At the r2SCAN on r2SCAN+rVV10 geometries level, an unsupported 6-cation-layer (100) slab cleaved from ferroelectric o-ZrO2 (Pca21) (Ps ∥ c, 1×2 supercell, clean faces, 1 Hf-for-Zr substitution(s) per 51 Å², located in the middle layers) (remark: not checked against measurements; the doped film is only metastable) shows a solution energy (taking up monoclinic HfO2 and giving off monoclinic ZrO2) of 0.023 eV per Hf and an unsigned change in vacuum-level step relative to the undoped film of 0.02 eV.